DFT results

We ran r²SCAN on Sr<sub>3</sub>Ni<sub>2</sub>Sn<sub>3</sub> (C2/m) and found that its nearest neighbours (Ni–Sn) is 2.51 Å, its nearest neighbours (Sr–Ni) is 2.89 Å and its nearest neighbours (Sr–Sn) is 3.47 Å.
When ZrNiAuAl (P-6m2) is calculated with r²SCAN, the nearest neighbours (Ni–Al) is 2.49 Å, the nearest neighbours (Au–Al) is 2.65 Å, the nearest neighbours (Zr–Au) is 2.78 Å and the nearest neighbours (Zr–Ni) is 2.81 Å.